Calculated properties

formula  space group  case  method  Mn–As nearest-neighbour bond length for charge 0 [Å]  Mn displacement from the ideal lattice site, charge state 0 [Å]  Mn–As nearest-neighbour bond length for charge -1 [Å]  Mn displacement from the ideal lattice site, charge state -1 [Å]
cubic AlGa7As8  F-43m  Mn_Ga defect, ordered-alloy cell, site 4a, As coordination number 4, mean interatomic distance to these As atoms 2.46 Å  HSE06 hybrid DFT  2.49  0.04  2.50  0.03